DFT results

crystal  system  theory  remark  electric field across the film thickness (negative when opposing the polarisation) [MV/cm]
short-circuited metal-insulator-metal stack (metal: Al(111), insulator: wurtzite Al0.67Sc0.33N(0001))  8-cation-layer monodomain film, zigzag-chain ordering of the minority cation, abrupt interfaces, face-centered cubic aluminum strained to match  self-consistent HSE06 on r2SCAN+rVV10 geometries  not checked against measurements; an electrode reconstructed; a hybrid is unreliable in the metal  0.9
a shorted capacitor of tetragonal (P4mm) KNbO3 (001) between Co-ended CoAl(001) electrodes  17 cation planes thick, ending in KO, CsCl-type CoAl strained to fit the film, abrupt single-domain model  PBEsol on r2SCAN+rVV10 geometries  not checked against measurements; sensitive to spin; carriers spilled into the film in r2SCAN+rVV10, so barriers and fields reflect a pinned band edge, not the interface  -2.0
a shorted capacitor of polar (Pca21) Hf0.5Zr0.5O2 (001) between W(110) electrodes  8 cation planes thick, ordered alloy, bcc W strained to fit the film, abrupt single-domain model, polarization counted from cubic fluorite, with 1/6 O removed for each outermost cation at its top interface, polarized toward the top interface  PBEsol on r2SCAN+rVV10 geometries  not checked against measurements  0.7
a shorted capacitor of wurtzite Al0.75Sc0.25N (0001) between C-ended TaC(111) electrodes  8 cation planes thick, ordered alloy with zigzag chains of the rarer cation, rock-salt TaC strained to fit the film, abrupt single-domain model  PBEsol on r2SCAN+rVV10 geometries  not checked against measurements  3.9
short-circuited SrMoO3/PbZr0.5Ti0.5O3/SrMoO3 (001) capacitor with a tetragonal P4mm film and SrO-terminated electrodes  17 cation planes thick, ending in (Zr,Ti)O2, ordered alloy, cubic perovskite SrMoO3 strained to fit the film, abrupt single-domain model  LDA on r2SCAN+rVV10 geometries  not checked against measurements; carriers spilled into the film in r2SCAN+rVV10, so barriers and fields reflect a pinned band edge, not the interface  -4.6
short-circuited SrRuO3/PbTiO3/SrRuO3 (001) capacitor with a tetragonal P4mm film and SrO-terminated electrodes  17 cation-containing layers, TiO2 facing the electrodes, film at -2% equibiaxial strain, cubic SrRuO3 perovskite strained into registry with it, atomically abrupt, monodomain  RPBE on r2SCAN+rVV10 geometries  not checked against measurements; sensitive to spin; carriers spilled into the film in r2SCAN+rVV10, so barriers and fields reflect a pinned band edge, not the interface  -6.0
ferroelectric Pca2_1 Hf0.5Zr0.5O2(001) film sandwiched between V-terminated VN(111) electrodes under short-circuit conditions  d = 8 cation planes, ordered cation sublattice, B1-phase VN strained to be commensurate with the film, one domain, abrupt junctions, P referred to the cubic fluorite parent phase  r2SCAN+rVV10  not checked against measurements  1.8
short-circuited metal-insulator-metal stack (metal: Au(111), insulator: wurtzite GaN(0001))  film thickness 8 cation planes, face-centered cubic gold strained in-plane to match the film, atomically sharp interfaces, single-domain state  PBEsol on r2SCAN+rVV10 geometries  not checked against measurements  -4.0
short-circuited RuAl/PbTiO3/RuAl (001) heterostructure with Ru-terminated RuAl and with PbTiO3 in the tetragonal P4mm phase  film: 17 cation layers, termination: TiO2, electrodes: RuAl (CsCl prototype) strained to the film, model: abrupt single-domain  LDA on r2SCAN+rVV10 geometries  not checked against measurements; the electrode is strained by up to 8.0%; carriers spilled into the film in r2SCAN+rVV10, so barriers and fields reflect a pinned band edge, not the interface  -2.2
wurtzite Al0.67Sc0.33N(0001) film sandwiched between Ti-terminated TiN(111) electrodes under short-circuit conditions  8 cation planes thick, ordered alloy with zigzag chains of the rarer cation, rock-salt TiN strained to fit the film, abrupt single-domain model, with 1/3 N removed for each outermost cation at its top interface, polarized toward the top interface  TASK on r2SCAN+rVV10 geometries  not checked against measurements; the electrode is strained by up to 5.6%  0.1
short-circuited Al(111)/ZrO2(111)/Al(111) capacitor with the film in the ferroelectric Pca2_1 phase  6 cation layers thick, fcc Al strained to match the film, abrupt interfaces, single domain, polarization referenced to cubic fluorite  RPBE on r2SCAN+rVV10 geometries  not checked against measurements  0.7
shorted metal-ferroelectric-metal structure of Pca2_1 ZrO2(001) with Rh(111) as top and bottom electrodes  8 cation layers thick, fcc Rh strained to match the film, abrupt interfaces, single domain, polarization referenced to cubic fluorite  r2SCAN+rVV10  not checked against measurements  2.1
a shorted capacitor of tetragonal (P4mm) PbTiO3 (001) between Pt(001) electrodes  17 cation planes thick, ending in PbO, fcc Pt strained to fit the film, single domain, with Ba in place of all the outermost cations at its top interface, polarized toward the top interface  RPBE on r2SCAN+rVV10 geometries  not checked against measurements; carriers spilled into the film in r2SCAN+rVV10, so barriers and fields reflect a pinned band edge, not the interface  -3.5
(0001)-oriented wurtzite-type Al0.86Sc0.14N between Ru(0001) electrodes at zero bias  monodomain film with 8 cation planes and abrupt contacts, chemically ordered with the minority cation in zigzag chains, lattice mismatch taken up by straining the hcp Ru  RPBE on r2SCAN+rVV10 geometries  not checked against measurements  1.8
a shorted capacitor of wurtzite Al0.67Sc0.33N (0001) between Pd(111) electrodes  8 cation planes thick, ordered alloy with zigzag chains of the rarer cation, fcc Pd strained to fit the film, abrupt single-domain model  PBEsol on r2SCAN+rVV10 geometries  not checked against measurements  -1.4
short-circuited metal-insulator-metal stack (metal: Rh(111), insulator: wurtzite ZnO(0001))  film thickness 8 cation planes, face-centered cubic rhodium strained in-plane to match the film, atomically sharp interfaces, single-domain state  r2SCAN+rVV10  not checked against measurements; carriers spilled into the film in r2SCAN+rVV10, so barriers and fields reflect a pinned band edge, not the interface  3.8
shorted metal-ferroelectric-metal structure of Pca2_1 Hf0.5Zr0.5O2(001) with Pd(111) as top and bottom electrodes  single-domain ordered-alloy film of 8 cation layers, abrupt interfaces, fcc-Pd coherently strained to the film, cubic fluorite as the polarization reference  LDA on r2SCAN+rVV10 geometries  not checked against measurements; the electrode is strained by up to 5.4%  1.7
a shorted capacitor of tetragonal (P4mm) BaTiO3 (001) between SrO-ended SrRuO3(001) electrodes  17 cation planes thick, ending in TiO2, at -3% biaxial strain, cubic perovskite SrRuO3 strained to fit the film, abrupt single-domain model  RPBE on r2SCAN+rVV10 geometries  not checked against measurements; sensitive to spin; carriers spilled into the film in r2SCAN+rVV10, so barriers and fields reflect a pinned band edge, not the interface  -3.9
wurtzite Al0.67Sc0.33N(0001) film sandwiched between N-terminated NbN(111) electrodes under short-circuit conditions  ferroelectric: 8 cation layers, single domain, ordering: zigzag minority-cation chains, electrodes: rock-salt NbN strained to the ferroelectric, interfaces: abrupt  TASK on r2SCAN+rVV10 geometries  not checked against measurements; the electrode is strained by up to 5.0%; an electrode reconstructed  -0.6
tetragonal P4mm PbTiO3(001) ferroelectric capacitor with Pd(001) electrodes under short-circuit boundary conditions  16 cation planes thick, ending in TiO2 below and PbO above, fcc Pd strained to fit the film, abrupt single-domain model, polarized toward the top interface  LDA on r2SCAN+rVV10 geometries  not checked against measurements  -1.4
short-circuited metal-insulator-metal stack (metal: Rh(111), insulator: wurtzite GaN(0001))  film thickness 8 cation planes, face-centered cubic rhodium strained in-plane to match the film, atomically sharp interfaces, single-domain state  LDA on r2SCAN+rVV10 geometries  not checked against measurements  0.9
CoAl(110)/Pca2_1-Hf0.5Zr0.5O2(001)/CoAl(110) heterostructure under short-circuit boundary conditions  8-cation-plane slab with ordered cations, CoAl in the CsCl structure epitaxially strained to the slab, atomically abrupt contacts, no domain walls, zero of polarization at cubic fluorite  LDA on r2SCAN+rVV10 geometries  not checked against measurements; the electrode is strained by up to 6.9%; sensitive to spin  4.4
(0001)-oriented wurtzite-type AlN between Re(0001) electrodes at zero bias  8 cation planes thick, hcp Re strained to fit the film, abrupt single-domain model  TASK on r2SCAN+rVV10 geometries  not checked against measurements  1.3
a shorted capacitor of wurtzite Al0.75Sc0.25N (0001) between N-ended ZrN(111) electrodes  8 cation planes thick, ordered alloy with zigzag chains of the rarer cation, rock-salt ZrN strained to fit the film, single domain  PBEsol on r2SCAN+rVV10 geometries  not checked against measurements; an electrode reconstructed; an interface reacted  -2.8
tetragonal P4mm BaTiO3(001) ferroelectric capacitor with Rh(001) electrodes under short-circuit boundary conditions  16 cation planes thick, ending in TiO2 below and BaO above, fcc Rh strained to fit the film, abrupt single-domain model, polarized toward the top interface  PBEsol on r2SCAN+rVV10 geometries  not checked against measurements  1.0
shorted metal-ferroelectric-metal structure of Pca2_1 Hf0.5Zr0.5O2(001) with Pt(111) as top and bottom electrodes  single-domain ordered-alloy film of 8 cation layers, abrupt interfaces, fcc-Pt coherently strained to the film, cubic fluorite as the polarization reference  LDA on r2SCAN+rVV10 geometries  not checked against measurements; the electrode is strained by up to 5.7%; an electrode reconstructed  0.7
wurtzite AlN(0001) film sandwiched between V-terminated VN(111) electrodes under short-circuit conditions  thickness 8 cation planes, B1-VN strained in plane to the ferroelectric, atomically sharp interfaces, monodomain  PBEsol on r2SCAN+rVV10 geometries  not checked against measurements; the electrode is strained by up to 5.6%; an electrode reconstructed  7.0
ferroelectric Pca2_1 Hf0.5Zr0.5O2(001) film sandwiched between Ti-terminated TiB2(0001) electrodes under short-circuit conditions  8-cation-plane slab with ordered cations, TiB2 in the AlB2 structure epitaxially strained to the slab, atomically abrupt contacts, no domain walls, zero of polarization at cubic fluorite  r2SCAN+rVV10  not checked against measurements; a band edge is near the Fermi level in r2SCAN+rVV10, so carriers may spill into the film  -3.4
a shorted capacitor of polar (Pca21) Hf0.5Zr0.5O2 (001) between Ti-ended TiN(111) electrodes  8 cation planes thick, ordered alloy, rock-salt TiN strained to fit the film, abrupt single-domain model, polarization counted from cubic fluorite, with 1/2 N added for each outermost cation at its top interface, polarized away from the top interface  LDA on r2SCAN+rVV10 geometries  not checked against measurements; the film became distorted at an interface  -3.3
short-circuited Ir(111)/Hf0.5Zr0.5O2(111)/Ir(111) capacitor with the film in the ferroelectric Pca2_1 phase  single-domain ordered-alloy film of 8 cation layers, abrupt interfaces, fcc-Ir coherently strained to the film, cubic fluorite as the polarization reference  LDA on r2SCAN+rVV10 geometries  not checked against measurements  0.6
shorted metal-ferroelectric-metal structure of Pca2_1 Hf0.5Zr0.5O2(001) with Mo(110) as top and bottom electrodes  8 cation layers thick, ordered alloy under -1% biaxial strain, bcc Mo strained to match the film, abrupt interfaces, single domain, polarization relative to cubic fluorite  TASK on r2SCAN+rVV10 geometries  not checked against measurements  0.0
tetragonal P4mm PbTiO3(001) ferroelectric capacitor with Ir(001) electrodes under short-circuit boundary conditions  17 cation planes thick, ending in TiO2, fcc Ir strained to fit the film, abrupt single-domain model  RPBE on r2SCAN+rVV10 geometries  not checked against measurements; carriers spilled into the film in r2SCAN+rVV10, so barriers and fields reflect a pinned band edge, not the interface  -2.3